Calculated properties

* Zn2Si2P3Sb [C2]: hybrid DFT (HSE06) electron effective mass m* 0.29 m_0
* Cs2K2HfS4 [C222, no. 21]: DFT-PBEsol atomic volume 44 Å^3/atom
* NiGeO2 [P1, no. 1]: DFT (LDA) (remark: doubtful: it includes the strain energy of another functional's geometry) E_form -1.2 eV per atom
* NbMoGa6 [P4/mmm]: DFT (r2SCAN) B0 140 GPa
* TaRuCo2 [P4/mmm, no. 123], +1.2% [100] uniaxial strain: DFT (r2SCAN) N(E) within ~0.2 eV of EF 0.902 states/eV per atom, mean Fermi velocity ⟨vF⟩ 3.425 10⁵ m/s, strain energy Es 1.192 meV atom⁻¹, σ (uniaxial, tension positive) 2.584 GPa
* BP [P63/mmc, no. 194], +0.75% (0001) biaxial strain: hybrid DFT (HSE06) calculated bandgap 1.2 eV [measured: unstrained BP (zinc blende, F-43m): band gap = 2.0 eV]
* Ir4Cd3Si [I4/mmm, no. 139]: DFT-PBEsol E_form 0.1 eV per atom
* IrCu2Al4 [Cmmm, no. 65], under 1.5 GPa pressure: DFT-PBEsol atomic volume 14 Å^3/atom
* Cs2HAuI6 [I4/mmm]: hybrid DFT (HSE06) calculated bandgap 1.7 eV
* Cs2AgBiBr6 [Fm-3m], at 4.5 GPa: DFT-PBEsol mh* (harmonic average over directions) 0.277 m_0
* Ni2CuTe6 [C2/m, no. 12]: rVV10 Debye characteristic temperature from elastic data 193.4 K
* scheelite-type ZrGeO4, +4.5% [100]/[001] shear strain: rigid-ion Morse (force field) strain energy Es 5.944 meV atom⁻¹, shearing stress 3.990 GPa